Relaxed structures from a DFT study of a Si vacancy near the interface of HfO2/SiO2 on Si0.75Ge0.25(001) strained to Si

They can include metastable forms and reference structures, such as a clean host or a free molecule. Learned potentials proposed many of the starting structures, and made any amorphous part.

A periodic cell (Ge22H4Hf33O130Si99, charge -2), relaxed in r2SCAN:
288
Lattice="10.8885 0 0 0 10.8885 0 1.0626 -0.3853 38.1647" pbc="T T T"
O 2.889 2.708 0.029
O 8.318 8.119 0.091
Si 9.498 9.239 0.24
Si 4.077 3.822 0.253
Si 4.063 9.328 0.298
Si 1.631 1.714 0.358
Si 1.999 6.974 0.354
Si 7.223 6.964 0.428
Si 7.566 1.768 0.548
Si 9.202 3.535 0.541
Si 0.249 8.084 1.522
Ge 2.843 0.01 1.564
Si 5.717 2.744 1.623
Si 8.595 0.022 1.714
Si 3.068 5.41 1.704
Ge 8.329 5.365 1.746
Ge 5.607 8.161 1.65
Ge 0.127 2.718 1.828
Si 4.314 1.371 2.946
Si 9.832 6.735 2.997
Si 1.507 9.476 2.982
Ge 7.047 9.588 2.993
Si 4.354 6.761 3.11
Ge 1.629 4.075 3.153
Si 6.961 4.057 3.159
Si 9.896 1.238 3.29
Si 2.925 8.172 4.345
Si 5.61 0.023 4.364
Ge 8.412 8.129 4.363
Si 8.399 2.671 4.462
Si 0.229 5.449 4.477
Si 5.655 5.435 4.521
Ge 2.922 2.482 4.567
Si 0.443 10.804 4.634
Si 4.045 9.755 5.7
Si 6.938 1.389 5.769
Si 9.822 3.999 5.836
Si 4.268 4.053 5.785
Si 1.555 6.864 5.763
Si 6.992 6.855 5.819
Si 9.745 9.508 5.761
Si 2.122 0.682 6.336
Ge 8.348 0.018 7.119
Ge 2.895 5.464 7.139
Si 5.52 8.327 7.099
Si 0.388 2.545 7.188
Si 5.586 2.722 7.152
Si 8.402 5.461 7.165
Ge 11.058 8.172 7.194
Ge 4.037 1.339 8.341
Ge 1.563 9.845 8.285
Si 9.707 1.41 8.525
Si 1.504 4.123 8.548
Ge 6.928 4.135 8.492
Si 4.254 6.893 8.489
Si 6.934 9.589 8.519
Si 9.675 6.829 8.577
Si 5.577 0.112 9.822
Ge 2.875 8.334 9.799
Si 10.993 0.013 9.871
Ge 8.299 2.75 9.918
Si 2.936 2.845 9.875
Si 5.574 5.527 9.89
Si 11.05 5.495 9.923
Si 8.297 8.232 9.899
Si 1.507 1.442 11.078
Si 1.521 6.916 11.239
Si 6.935 6.869 11.245
Si 4.32 9.618 11.206
Si 6.916 1.382 11.328
Si 4.259 4.179 11.324
Si 9.659 4.152 11.254
Si 9.638 9.591 11.317
Ge 2.909 0.15 12.457
Ge 11.018 2.695 12.512
Si 2.927 5.622 12.642
Si 11.041 8.233 12.644
Si 8.27 0.028 12.748
Si 5.611 2.786 12.719
Ge 8.289 5.52 12.658
Ge 5.62 8.237 12.693
Ge 1.52 4.14 13.836
Si 1.598 9.648 13.845
Si 4.234 1.379 14.03
Si 9.713 1.36 14.03
Si 9.697 6.894 14.049
Si 6.942 4.143 14.127
Si 4.187 6.958 14.157
Ge 6.978 9.571 14.305
Si 2.592 2.557 15.183
Si 10.869 5.253 15.198
Si 0.501 0.235 15.266
Si 8.671 3.014 15.289
Si 3.214 8.818 15.317
Si 5.803 5.799 15.412
Si 5.001 10.47 15.363
Si 8.2 7.88 15.592
O 1.507 1.449 15.728
O 9.777 4.14 15.803
O 7.016 6.794 15.888
H 0.735 5.859 16.32
O 8.135 2.245 16.647
O 3.04 3.332 16.556
O 11.155 10.311 16.698
H 5.235 0.006 16.779
O 2.433 8.689 16.808
O 5.111 5.421 16.858
O 8.847 8.102 17.116
Si 1.236 9.407 17.643
Si 7.842 2.74 18.146
Si 2.572 3.409 18.09
O 6.443 3.556 18.114
O 1.047 4.002 18.23
O 10.007 5.946 18.184
Si 5.288 4.678 18.261
Si 9.751 7.54 18.336
O 11.176 8.303 18.369
O 2.659 1.939 18.746
O 9.203 3.495 18.661
O 3.799 4.249 18.783
Si 10.482 4.515 18.788
O 1.926 10.29 18.829
O 7.479 1.505 19.114
O 5.912 5.606 19.451
Si 2.041 0.781 19.659
O 8.985 7.774 19.795
O 11.431 1.299 20.054
O 6.656 10.09 20.149
Si 7.523 0.568 20.407
O 10.713 4.738 20.375
O 9.11 0.257 20.643
Si 6.37 5.197 20.948
O 2.904 0.59 21.02
Si 10.382 1.041 21.224
O 7.816 4.544 21.238
Si 9.182 7.999 21.385
Hf 5.993 8.8 21.456
O 5.274 4.162 21.593
O 6.369 6.662 21.676
O 7.048 1.237 21.797
O 3.241 5.763 21.828
O 10.346 8.956 21.784
Hf 9.708 4.47 21.972
O 10.023 2.421 22.078
O 4.145 8.234 22.062
O 9.309 6.583 22.238
O 7.838 8.572 22.221
O 2.84 3.148 22.327
Si 3.879 4.37 22.348
O 1.544 7.703 22.32
O 11.051 0.287 22.5
Si 3.006 7.188 22.539
O 5.394 10.271 22.733
Hf 3.133 1.033 22.923
O 11.283 4.811 23.309
Hf 0.688 9.239 23.296
O 2.584 9.961 23.45
Hf 7.571 6.628 23.49
Hf 6.571 0.849 23.683
O 4.886 1.945 23.741
O 1.59 1.812 23.897
O 3.834 4.6 24.008
O 6.462 4.998 23.983
Hf 10.432 1.54 24.122
O 8.851 4.862 24.117
O 8.404 1.972 24.171
O 3.337 7.204 24.214
O 5.874 7.604 24.219
Hf 1.841 3.825 24.334
Hf 4.438 9.191 24.288
O 11.457 7.827 24.83
Hf 10.422 6.029 24.893
O 10.637 10.6 24.9
O 8.721 7.443 24.951
O 6.226 10.14 25.047
O 3.72 0.317 25.236
Hf 7.498 3.599 25.177
Hf 5.036 5.912 25.152
O 10.999 3.064 25.425
O 1.374 5.475 25.627
O 6.573 1.664 25.7
Hf 4.535 2.178 25.882
O 2.715 3.004 26.059
O 5.582 3.997 26.093
Hf 2.155 7.306 26.177
O 3.717 8.759 26.196
O 6.7 6.255 26.492
O 3.754 6.008 26.672
O 8.607 9.757 26.687
O 9.788 5.986 26.771
Hf 6.82 -0.256 26.915
Hf 8.299 7.571 26.95
O 1.464 0.761 27.015
O 1.284 9.107 27.04
Hf 10.526 10.408 26.959
O 7.996 3.742 27.068
Hf 3.026 10.455 27.083
O 9.931 1.439 27.201
Hf 0.944 2.7 27.326
O 4.699 0.874 27.518
O 6.493 8.809 27.721
Hf 6.514 4.898 28.062
O 1.952 6.893 28.237
O 9.972 7.931 28.189
O 7.272 1.121 28.346
O 10.393 3.901 28.36
Hf 8.882 2.481 28.549
O 2.247 3.776 28.481
O 4.912 3.656 28.624
Hf 3.383 5.457 28.665
O 8.024 6.159 28.715
Hf 9.958 5.838 28.924
O 5.228 6.376 29.01
O 2.777 9.709 29.046
O 10.625 10.319 29.039
Hf 0.834 8.494 29.153
Hf 5.607 1.864 29.377
O 0.929 1.853 29.509
O 7.309 3.455 29.569
Hf 5.77 8.317 29.562
O 5.424 10.476 29.832
O 3.733 1.491 30.05
O 11.078 6.91 30.272
O 9.286 1.86 30.433
Hf 2.364 2.953 30.369
O 2.911 5.089 30.544
O 7.387 8.189 30.534
Hf 3.623 10.349 30.702
Hf 10.908 0.47 30.758
O 9.551 4.646 30.895
O 4.414 8.457 31.055
O 0.908 9.337 31.057
O 5.857 2.484 31.4
Hf 7.938 3.223 31.574
O 1.952 0.828 31.761
O 1.06 3.66 31.818
Si 10.582 4.478 32.123
Si 7.72 8.379 32.107
O 3.513 3.354 32.233
O 7.073 4.91 32.222
Hf 11.175 7.847 32.335
O 9.887 0.079 32.441
O 2.404 7.185 32.427
O 9.182 7.813 32.353
O 7.478 9.926 32.48
Hf 2.524 5.156 32.642
Si 4.841 2.569 32.685
O 7.808 1.674 32.779
O 11.244 5.788 32.783
O 6.507 7.566 32.917
O 3.204 9.805 32.864
O 4.267 1.072 33.005
Si 8.416 0.223 33.102
O 4.733 5.918 33.101
Si 2.747 0.447 33.159
O 9.75 3.563 33.211
Hf 4.056 7.922 33.154
Si 6.384 5.911 33.257
O 5.46 3.27 34.013
O 11.196 8.703 34.104
O 1.927 0.753 34.471
O 2.454 5.161 34.585
O 8.273 0.039 34.716
O 7.203 5.806 34.654
Si 9.989 3.405 34.892
O 3.424 7.559 34.988
O 11.523 2.86 35.185
O 3.502 2.502 35.45
O 8.795 2.471 35.403
O 9.65 4.888 35.41
O 9.268 7.438 35.378
Si 10.761 8.113 35.55
Si 1.967 1.935 35.607
Si 5.13 2.761 35.562
Si 8.499 6.033 35.636
Si 2.445 6.397 35.64
O 6.216 1.528 35.683
Si 7.829 1.202 35.76
O 11.824 6.934 35.855
O 5.458 3.77 36.787
O 10.839 9.177 36.787
O 1.865 1.256 37.058
O 2.834 5.8 37.088
O 7.882 5.952 37.12
O 8.191 0.737 37.242
H 5.747 9.488 37.221
H 10.75 3.544 37.363
O 4.038 7.803 38.003

A periodic cell (Ge22H4Hf33O130Si99, charge -4), relaxed in r2SCAN:
288
Lattice="10.8885 0 0 0 10.8885 0 1.0626 -0.3853 38.1647" pbc="T T T"
O 2.911 2.711 0.084
Si 4.093 3.836 0.231
O 8.385 8.196 0.181
Si 2.085 7.108 0.314
Si 9.574 9.311 0.278
Si 1.625 1.748 0.381
Si 7.263 7.05 0.442
Si 4.122 9.436 0.351
Si 9.173 3.619 0.53
Si 7.612 1.798 0.598
Ge 2.827 0.046 1.62
Si 5.715 2.76 1.629
Si 3.165 5.526 1.591
Si 0.326 8.164 1.574
Ge 5.672 8.239 1.694
Si 8.733 0.114 1.832
Ge 0.118 2.856 1.78
Ge 8.322 5.432 1.772
Si 4.291 1.403 2.957
Ge 1.608 4.34 2.959
Si 9.833 6.826 2.991
Ge 7.104 9.686 3.048
Si 6.949 4.083 3.141
Si 4.48 6.7 3.075
Si 1.635 9.461 3.104
Si 10.037 1.47 3.435
Ge 2.852 2.765 4.311
Si 3.044 8.034 4.304
Si 5.562 0.04 4.396
Ge 8.492 8.223 4.415
Si 8.347 2.742 4.461
Si 0.203 5.54 4.459
Si 5.686 5.403 4.559
Si 0.928 1.568 5.167
Si 1.374 10.235 5.425
Si 4.023 9.645 5.685
Si 6.948 1.361 5.76
Si 4.224 4.04 5.8
Si 9.625 4.21 5.802
Si 1.565 6.876 5.784
Si 6.967 6.933 5.822
Si 9.943 9.52 5.844
Ge 8.374 -0.026 7.09
Si 10.972 2.755 7.076
Ge 2.88 5.453 7.145
Si 5.481 8.304 7.106
Ge 5.47 2.567 7.191
Si 8.263 5.531 7.193
Ge 11.063 8.078 7.345
Ge 1.658 9.835 8.285
Si 3.994 1.079 8.382
Si 9.669 1.381 8.503
Si 1.5 4.045 8.486
Ge 6.865 4.088 8.486
Si 4.244 6.852 8.513
Si 6.941 9.541 8.503
Si 9.63 6.724 8.637
Si 5.571 0.041 9.834
Si 10.993 -0.031 9.823
Si 2.904 2.677 9.782
Ge 2.846 8.268 9.823
Ge 8.268 2.707 9.905
Si 11.04 5.375 9.926
Si 5.545 5.468 9.904
Si 8.277 8.173 9.91
Si 1.469 1.375 11.074
Si 1.498 6.833 11.229
Si 4.314 9.538 11.221
Si 6.896 1.329 11.325
Si 4.205 4.074 11.265
Si 9.634 4.074 11.267
Si 6.907 6.814 11.253
Si 9.624 9.556 11.287
Ge 2.893 0.09 12.441
Ge 10.99 2.62 12.518
Si 2.901 5.531 12.616
Si 11.019 8.177 12.614
Si 8.25 -0.029 12.736
Si 5.574 2.728 12.701
Ge 8.269 5.467 12.655
Ge 5.602 8.17 12.713
Ge 1.49 4.076 13.826
Si 1.577 9.586 13.819
Si 4.205 1.323 14.023
Si 9.684 1.294 14.031
Si 9.677 6.852 14.035
Si 6.906 4.09 14.111
Si 4.162 6.877 14.146
Ge 6.963 9.514 14.308
Si 2.566 2.505 15.183
Si 10.846 5.205 15.182
Si 0.478 0.164 15.253
Si 8.634 2.959 15.273
Si 3.184 8.746 15.296
Si 4.973 10.405 15.348
Si 5.776 5.739 15.425
Si 8.192 7.827 15.601
O 1.486 1.382 15.694
O 9.74 4.096 15.748
O 7 6.741 15.849
H 0.718 5.803 16.3
O 2.995 3.303 16.535
O 8.094 2.205 16.622
O 11.135 10.236 16.667
H 5.196 -0.057 16.762
O 2.406 8.624 16.772
O 5.095 5.389 16.869
O 8.836 8.043 17.108
Si 1.224 9.35 17.638
Si 7.819 2.698 18.139
Si 2.547 3.367 18.089
O 6.432 3.534 18.084
O 9.993 5.893 18.148
O 1.026 3.968 18.218
Si 5.278 4.65 18.289
O 11.166 8.242 18.34
Si 9.736 7.483 18.352
O 9.194 3.446 18.609
O 2.633 1.881 18.69
O 3.783 4.197 18.763
Si 10.459 4.474 18.801
O 1.925 10.252 18.78
O 7.456 1.446 19.065
O 5.889 5.578 19.465
Si 2.038 0.733 19.648
O 8.986 7.724 19.789
O 11.424 1.235 20.022
O 6.639 10.039 20.094
Si 7.523 0.494 20.363
O 10.666 4.702 20.371
O 9.117 0.193 20.554
O 2.917 0.555 20.977
Si 6.332 5.188 20.987
Si 10.365 0.98 21.196
O 7.778 4.506 21.193
Si 9.171 7.963 21.398
O 4.086 8.147 21.396
Hf 5.914 8.824 21.465
O 5.251 4.121 21.593
O 7.066 1.184 21.736
O 3.21 5.713 21.739
O 6.328 6.634 21.733
O 10.366 8.889 21.769
O 9.99 2.371 22.009
Hf 9.643 4.418 21.983
O 9.29 6.535 22.227
O 7.828 8.532 22.196
O 2.803 3.126 22.293
Si 3.838 4.35 22.322
Si 3.122 7.229 22.324
O 1.619 7.713 22.264
O 11.014 0.233 22.477
O 5.297 10.246 22.747
Hf 3.162 0.952 22.912
O 11.226 4.753 23.268
Hf 0.758 9.186 23.275
O 2.616 9.954 23.447
Hf 7.56 6.666 23.521
Hf 6.59 0.888 23.647
O 4.866 1.946 23.675
O 1.586 1.76 23.858
O 3.615 7.245 23.923
O 3.798 4.583 23.985
O 6.415 5.039 23.985
Hf 10.427 1.504 24.099
O 8.394 2.014 24.133
O 8.807 4.849 24.1
Hf 1.814 3.785 24.269
O 5.985 7.683 24.35
Hf 4.621 9.296 24.579
O 11.454 7.794 24.792
Hf 10.398 5.996 24.853
O 8.772 7.426 24.948
O 6.528 10.198 24.93
O 10.663 10.606 24.918
Hf 4.972 5.961 25.107
O 3.772 0.341 25.241
Hf 7.435 3.615 25.177
O 10.986 3.02 25.394
O 1.364 5.436 25.539
O 6.512 1.735 25.641
Hf 4.48 2.233 25.822
O 2.659 3.043 26.032
O 3.372 8.658 26.048
O 5.528 4.048 26.11
Hf 1.975 7.243 26.283
O 6.712 6.262 26.482
O 3.692 6.059 26.668
O 8.616 9.724 26.713
O 9.886 6.002 26.773
Hf 6.591 10.6 26.901
Hf 8.33 7.614 26.952
Hf 10.48 10.405 26.957
O 1.546 0.754 27.082
O 7.975 3.738 27.059
O 1.168 9.064 27.136
Hf 3.124 10.377 27.084
O 9.968 1.45 27.215
Hf 0.954 2.661 27.293
O 4.691 1.091 27.529
O 6.663 8.709 27.778
Hf 6.515 4.95 28.037
O 7.25 1.123 28.322
O 1.817 6.79 28.301
O 9.934 7.894 28.279
O 10.385 3.877 28.378
Hf 8.849 2.462 28.516
O 2.254 3.734 28.5
O 4.895 3.769 28.688
Hf 3.39 5.429 28.662
O 8.053 6.105 28.731
Hf 9.989 5.826 28.919
O 5.204 6.424 29.002
O 2.771 9.641 29.065
O 10.578 10.319 29.084
Hf 11.671 8.504 29.189
Hf 5.593 1.911 29.292
Hf 5.815 8.328 29.539
O 0.919 1.849 29.579
O 7.289 3.45 29.564
O 5.405 10.449 29.736
O 3.757 1.485 30.094
O 9.243 1.85 30.439
Hf 2.369 2.934 30.38
O 11.036 6.923 30.359
O 2.902 5.096 30.56
O 7.398 8.193 30.593
Hf 3.629 10.337 30.673
Hf 10.879 0.48 30.765
O 9.551 4.614 30.958
O 4.465 8.482 31.097
O 0.894 9.354 31.101
O 5.866 2.486 31.409
Hf 7.921 3.214 31.539
O 1.964 0.836 31.787
O 1.082 3.67 31.857
Si 10.593 4.469 32.17
Si 7.721 8.41 32.152
O 3.529 3.367 32.267
O 7.103 4.917 32.265
Hf 11.17 7.845 32.335
O 2.414 7.191 32.432
O 9.178 7.855 32.45
O 9.893 0.113 32.495
O 7.471 9.959 32.537
Hf 2.526 5.162 32.631
Si 4.86 2.572 32.685
O 7.818 1.716 32.843
O 11.248 5.787 32.833
O 3.225 9.815 32.883
O 6.517 7.589 32.974
Si 8.423 0.259 33.136
O 4.283 1.093 33.071
O 4.759 5.924 33.134
Hf 4.082 7.936 33.116
Si 2.767 0.453 33.163
O 9.808 3.554 33.292
Si 6.408 5.928 33.279
O 5.486 3.261 34.032
O 11.237 8.723 34.134
O 1.953 0.766 34.492
O 2.472 5.191 34.605
O 7.235 5.832 34.691
O 8.307 0.064 34.766
Si 10.027 3.427 34.941
O 3.443 7.613 34.989
O 11.559 2.878 35.273
O 9.306 7.478 35.444
O 3.536 2.498 35.516
O 8.849 2.493 35.508
O 9.674 4.911 35.473
Si 1.998 1.934 35.624
Si 5.165 2.757 35.56
Si 2.477 6.449 35.618
Si 10.807 8.151 35.57
Si 8.533 6.069 35.653
Si 7.881 1.216 35.814
O 6.266 1.546 35.761
O 11.856 6.971 35.917
O 5.479 3.78 36.79
O 10.885 9.221 36.826
O 1.894 1.244 37.085
O 2.898 5.897 37.09
O 7.917 6.029 37.154
O 8.248 0.732 37.309
H 5.862 9.651 37.333
H 10.717 3.646 37.364
O 4.11 7.945 37.965

A periodic cell (Ge22H4Hf33O130Si99, charge -4), relaxed in r2SCAN:
288
Lattice="10.8885 0 0 0 10.8885 0 1.0626 -0.3853 38.1647" pbc="T T T"
O 2.903 2.713 0.091
O 8.328 8.121 0.148
Si 4.095 3.826 0.263
Si 2.017 6.97 0.346
Si 9.517 9.232 0.251
Si 4.08 9.336 0.315
Si 1.645 1.711 0.374
Si 7.234 6.957 0.439
Si 7.582 1.759 0.552
Si 9.218 3.53 0.557
Si 0.271 8.079 1.531
Ge 2.857 0.012 1.584
Si 5.736 2.741 1.632
Si 8.622 0.023 1.73
Si 3.082 5.413 1.714
Ge 5.621 8.159 1.66
Ge 0.136 2.709 1.847
Ge 8.342 5.36 1.761
Si 4.329 1.375 2.96
Si 9.848 6.733 3.004
Si 1.516 9.479 2.999
Ge 7.065 9.585 2.995
Si 4.364 6.768 3.12
Ge 1.641 4.073 3.159
Si 6.974 4.051 3.171
Si 9.923 1.23 3.317
Si 5.622 0.013 4.365
Ge 8.431 8.132 4.37
Si 2.934 8.175 4.359
Si 8.416 2.667 4.472
Si 0.239 5.444 4.485
Si 5.669 5.44 4.523
Ge 2.925 2.474 4.582
Si 0.494 10.819 4.675
Si 4.066 9.747 5.717
Si 6.961 1.365 5.76
Si 9.833 3.996 5.85
Si 4.253 4.076 5.762
Si 1.56 6.866 5.769
Si 7.007 6.855 5.822
Si 9.768 9.517 5.761
Si 2.233 0.659 6.45
Ge 8.363 0.012 7.123
Ge 2.894 5.469 7.144
Si 5.533 8.316 7.101
Si 0.397 2.545 7.197
Ge 5.574 2.712 7.159
Si 8.41 5.46 7.167
Ge 11.061 8.17 7.198
Ge 1.563 9.825 8.31
Si 4.015 1.369 8.361
Si 9.708 1.416 8.529
Ge 6.948 4.153 8.519
Si 4.258 6.89 8.495
Si 6.928 9.595 8.516
Si 1.494 4.13 8.551
Si 9.674 6.834 8.584
Si 5.529 0.116 9.789
Ge 2.874 8.32 9.814
Si 10.986 0.011 9.874
Ge 8.298 2.745 9.932
Si 2.926 2.835 9.863
Si 5.575 5.532 9.903
Si 11.042 5.495 9.933
Si 8.287 8.237 9.902
Si 1.5 1.438 11.078
Si 1.513 6.91 11.248
Si 4.316 9.616 11.209
Si 6.885 1.379 11.314
Si 4.255 4.169 11.319
Si 9.653 4.151 11.265
Si 6.933 6.873 11.255
Si 9.628 9.589 11.318
Ge 2.907 0.153 12.456
Ge 11.013 2.692 12.514
Si 2.922 5.613 12.64
Si 11.033 8.233 12.646
Si 8.247 0.025 12.737
Si 5.599 2.784 12.725
Ge 8.283 5.522 12.669
Ge 5.62 8.241 12.701
Ge 1.515 4.136 13.832
Si 1.593 9.65 13.832
Si 4.221 1.379 14.039
Si 9.695 1.355 14.018
Si 6.929 4.145 14.13
Si 9.695 6.896 14.057
Si 4.185 6.953 14.155
Ge 6.976 9.57 14.316
Si 2.577 2.56 15.193
Si 10.868 5.251 15.199
Si 0.485 0.224 15.256
Si 8.655 3.009 15.284
Si 3.2 8.811 15.308
Si 5.789 5.794 15.433
Si 4.99 10.465 15.365
Si 8.205 7.877 15.611
O 1.482 1.449 15.701
O 9.77 4.134 15.763
O 7.012 6.794 15.86
H 0.745 5.848 16.315
O 3.007 3.352 16.546
O 8.111 2.244 16.625
O 11.141 10.287 16.666
H 5.223 0.003 16.776
O 2.409 8.668 16.773
O 5.103 5.436 16.873
O 8.844 8.094 17.118
Si 1.226 9.396 17.638
Si 7.826 2.736 18.142
Si 2.555 3.411 18.099
O 6.438 3.571 18.078
O 10.003 5.936 18.148
O 1.034 4.011 18.225
Si 5.287 4.69 18.291
O 11.17 8.289 18.343
Si 9.743 7.524 18.359
O 9.198 3.487 18.61
O 2.641 1.925 18.698
O 3.792 4.241 18.769
Si 10.464 4.515 18.806
O 1.934 10.297 18.775
O 7.459 1.484 19.068
O 5.902 5.612 19.468
Si 2.048 0.772 19.651
O 8.988 7.753 19.794
O 11.434 1.27 20.027
O 6.648 10.065 20.082
Si 7.53 0.52 20.359
O 10.667 4.739 20.376
O 9.126 0.22 20.541
O 2.93 0.581 20.975
Si 6.334 5.211 20.991
Si 10.37 1.004 21.195
O 7.779 4.526 21.195
Si 9.171 7.983 21.405
O 4.091 8.166 21.366
Hf 5.919 8.846 21.449
O 5.251 4.142 21.587
O 7.074 1.198 21.738
O 3.21 5.731 21.721
O 6.327 6.656 21.74
O 10.367 8.908 21.774
O 9.991 2.391 22.01
Hf 9.644 4.436 21.986
O 9.289 6.555 22.231
O 7.827 8.553 22.198
O 2.804 3.143 22.289
Si 3.836 4.371 22.313
Si 3.131 7.25 22.302
O 1.628 7.737 22.251
O 11.016 0.25 22.474
O 5.305 10.254 22.742
Hf 3.166 0.968 22.913
O 11.229 4.768 23.267
Hf 0.765 9.199 23.273
O 2.621 9.97 23.439
Hf 7.56 6.683 23.527
Hf 6.593 0.898 23.649
O 4.869 1.958 23.677
O 1.588 1.774 23.854
O 3.639 7.267 23.895
O 3.794 4.607 23.975
O 6.417 5.052 23.98
Hf 10.428 1.513 24.1
O 8.396 2.023 24.133
O 8.808 4.86 24.098
Hf 1.817 3.797 24.266
O 5.995 7.694 24.374
Hf 4.624 9.304 24.574
O 11.46 7.801 24.785
Hf 10.4 6.006 24.851
O 6.531 10.208 24.929
O 10.667 10.613 24.915
O 8.778 7.435 24.953
Hf 4.973 5.971 25.103
O 3.775 0.347 25.24
Hf 7.433 3.625 25.175
O 10.988 3.029 25.391
O 1.365 5.443 25.539
O 6.514 1.744 25.641
Hf 4.483 2.233 25.83
O 2.663 3.049 26.025
O 3.364 8.663 26.033
O 5.525 4.055 26.103
Hf 1.972 7.247 26.285
O 6.718 6.256 26.481
O 3.691 6.069 26.663
O 8.617 9.724 26.715
O 9.891 6.004 26.773
Hf 6.591 10.595 26.903
Hf 8.329 7.612 26.957
Hf 10.479 10.405 26.955
O 1.549 0.754 27.078
O 7.975 3.736 27.058
O 1.166 9.063 27.138
Hf 3.125 10.375 27.083
O 9.969 1.45 27.209
Hf 0.955 2.661 27.287
O 4.696 1.083 27.53
O 6.662 8.706 27.782
Hf 6.515 4.945 28.035
O 7.251 1.118 28.323
O 1.817 6.788 28.301
O 9.931 7.891 28.284
O 10.387 3.872 28.374
Hf 8.849 2.458 28.514
O 2.255 3.729 28.494
O 4.894 3.758 28.681
Hf 3.388 5.424 28.655
O 8.054 6.097 28.728
Hf 9.99 5.82 28.918
O 5.201 6.416 28.995
O 2.776 9.633 29.062
O 10.579 10.318 29.083
Hf 11.671 8.501 29.188
Hf 5.593 1.905 29.295
Hf 5.803 8.319 29.539
O 0.921 1.841 29.577
O 7.287 3.443 29.561
O 5.404 10.44 29.742
O 3.756 1.475 30.092
O 9.247 1.848 30.435
Hf 2.371 2.928 30.374
O 11.039 6.915 30.357
O 2.902 5.093 30.552
O 7.384 8.151 30.588
Hf 3.627 10.327 30.677
Hf 10.881 0.475 30.765
O 9.548 4.613 30.947
O 4.46 8.471 31.105
O 0.896 9.348 31.1
O 5.859 2.491 31.41
Hf 7.919 3.211 31.534
O 1.967 0.824 31.79
O 1.078 3.663 31.844
Si 7.711 8.392 32.143
Si 10.59 4.461 32.158
O 7.099 4.914 32.249
O 3.521 3.36 32.259
Hf 11.163 7.834 32.328
O 2.408 7.187 32.44
O 9.173 7.849 32.441
O 9.882 0.1 32.486
O 7.459 9.947 32.496
Hf 2.522 5.156 32.622
Si 4.855 2.576 32.689
O 7.806 1.704 32.825
O 11.242 5.776 32.827
O 3.233 9.809 32.896
O 6.515 7.578 32.984
Si 8.405 0.243 33.111
O 4.285 1.095 33.076
O 4.751 5.915 33.118
Hf 4.073 7.925 33.132
Si 2.772 0.448 33.168
O 9.799 3.54 33.273
Si 6.399 5.913 33.271
O 5.466 3.282 34.035
O 11.23 8.685 34.135
O 1.958 0.752 34.497
O 2.468 5.156 34.592
O 8.262 0.039 34.736
O 7.221 5.795 34.683
Si 10.016 3.396 34.923
O 3.447 7.563 35.008
O 11.545 2.853 35.261
O 9.295 7.424 35.435
O 3.52 2.508 35.517
O 8.833 2.461 35.473
O 9.667 4.87 35.474
Si 1.991 1.925 35.626
Si 5.145 2.772 35.567
Si 8.517 6.019 35.65
Si 2.475 6.395 35.628
Si 10.795 8.094 35.561
O 6.233 1.547 35.731
Si 7.843 1.202 35.774
O 11.856 6.927 35.918
O 5.468 3.775 36.813
O 10.853 9.165 36.813
O 1.892 1.237 37.087
O 2.876 5.796 37.092
O 7.89 5.95 37.145
H 5.767 9.502 37.244
O 8.193 0.716 37.267
H 10.796 3.56 37.403
O 4.054 7.813 38.034
